Computed values

Ag2InSbS4 (Pmn21), (100) surface, ending in Ag over S | r2SCAN+rVV10 | energy of occupied surface states above the valence band maximum: 0.27 eV | tensile surface stress τ averaged over in-plane directions: -1.0 N/m
O1 Zn1 (P6₃mc, #186), hydrogen in an interstitial position | r2SCAN with HSE06 band edges | trap level Et − Ev (0/+): 2.41 eV | trap depth Ec − Et (0/+): 0.03 eV